Simulation summary

Within PET-OMat-S+D3(BJ) (machine-learned potential), La8As4Sb3P (space group I4/mmm) (+1.5% uniaxial strain along [001]) is found to have an energy relative to the unstrained cell of 2.975 meV/atom and a uniaxial stress, positive in tension of 2.054 GPa.
SrTaH7 (space group P21/m) (at 12 GPa) was studied in rSCAN, where its computed band gap equals 1.16 eV.
ordered In0.5Sc0.5N (space group #156) was studied in DFT-LDA (remark: doubtful: it includes the strain energy of another functional's geometry), where its formation energy equals -1.28 eV per atom.
Within DFT-LDA, Ti2MnFe (space group #123) (P4/mmm order with 33% unlike pairs) is found to have a density of states within about 0.4 eV of the Fermi level of 0.804 states/eV per atom, a spin polarisation near the Fermi level of -12.90 % and a largest spin moment on one atom of 0.339 μB.
ordered ZnS0.5Se0.25Te0.25 (space group #40) was studied in DFT (PBEsol) (remark: doubtful: it relaxed to a cell whose proportions differ from the given one's by over 8%), where its energy relative to the I-42m order equals 10.23 meV/atom.
TaFe2B4 (space group #71) was studied in PET-OMat-S (machine-learned potential), where its volume equals 8.6 Å³ per atom.
Within TM, La6As2SbBi3 (space group C2/m) is found to have a density of states within about 0.4 eV of the Fermi level of 0.215 states/eV per atom.
Within DFT-LDA, HfSn2S5Se (space group #8) (at 0.5 GPa) is found to have a computed smallest direct gap of 0.793 eV.